{"formula": "silver lead chloride Ag₂PbCl₄", "sg": "C2/m, #12", "xc": "r²SCAN+rVV10", "mean Bader charge (Ag) [e]": 0.58, "mean Bader charge (Pb) [e]": 1.34, "mean Bader charge (Cl) [e]": -0.63}
{"formula": "PaHTeSe", "sg": "R3m, #160", "xc": "r²SCAN+rVV10", "electron density of states mass [m_e]": 12, "effective density of conduction states at 300 K [per cm³]": 9.9e+20, "distance to the next conduction band [eV]": 0.18, "hole mass [m_e]": 1.2, "hole density of states mass [m_e]": 3.7, "effective density of valence states at 300 K [per cm³]": 1.8e+20}
{"formula": "lanthanum manganese rhodium antimonide La₂MnRh₄Sb₃", "sg": "P-4m2, #115", "xc": "DFT-r2SCAN", "net moment [μB per atom]": 0.0}
{"formula": "PbBPO5", "sg": "P3121", "xc": "r²SCAN shifted to the HSE06 gap", "onset of direct absorption at 1 per μm [eV]": 6.19, "calculated onset above band gap [eV]": 0.13, "onset of direct absorption at 10 per μm [eV]": 6.45, "direct absorption at 589 nm [per μm]": 0.00, "efficiency of an ideal solar cell 0.5 μm thick by direct absorption [%]": 0.0}
{"formula": "rubidium indium tantalum chloride RbIn₂TaCl₈", "sg": "P2/m, #10", "xc": "r²SCAN+rVV10", "electron mass (at 7° from [101]) [m_e]": 0.81, "electron mass (at 19° from [10−1]) [m_e]": 2.6, "electron mass (along b) [m_e]": 7.1}
{"formula": "NpHBr₅", "sg": "C2/c, #15", "xc": "r²SCAN+rVV10", "mean electron mass [electron masses]": 9.40}
{"formula": "Ta3Nb2Mo2", "sg": "R-3m", "xc": "DFT-r2SCAN", "shear modulus [GPa]": 55.6, "Young's modulus [GPa]": 153, "Poisson ratio": 0.38, "density [g/cm³]": 12.7, "hydrostatic bulk modulus [GPa]": 210, "universal anisotropy index": 1.0}
{"formula": "lanthanum zirconium sulfide La₂ZrS₅", "sg": "Pnma, #62", "xc": "r²SCAN shifted to the HSE06 gap", "refractive index at long wavelengths": 2.80, "electronic permittivity": 7.85, "refractive index at 589 nm": 3.09, "birefringence at long wavelengths": 0.106, "birefringence at 589 nm": 0.192, "onset of direct absorption at 1 per μm [eV]": 2.37}
{"formula": "lanthanum actinium nitride LaAc₃N₄", "sg": "Cmmm, #65", "xc": "DFT-r2SCAN", "field gradient Vzz (La) [×10²¹ V/m²]": 1.60, "field gradient's asymmetry (La)": 0.34, "quadrupole coupling size (La) [MHz]": 7.97, "highest NQR line (La) [MHz]": 1.69}
{"formula": "barium silver lead fluoride BaAg₂PbF₈", "sg": "I-4, #82", "xc": "DFT-r2SCAN", "mean electron mass [electron masses]": 0.60}
{"formula": "beta-Cs₂CdI₄", "xc": "r²SCAN+rVV10", "energy above hull [meV/atom]": 8, "cohesive energy [eV/atom]": 2.59, "density [g/cm³]": 4.38, "formation energy with spin-orbit coupling [eV/atom]": -1.330}
{"formula": "silver tantalum sulfide AgTa₂S₄", "sg": "P3m1, #156", "xc": "r²SCAN+rVV10", "elastic constant (C11) [GPa]": 187, "elastic constant (C12) [GPa]": 48.2, "elastic constant (C13) [GPa]": 23.3, "elastic constant (C33) [GPa]": 95.4, "elastic constant (C44) [GPa]": 13.2, "elastic constant (C14) [GPa]": -0.4}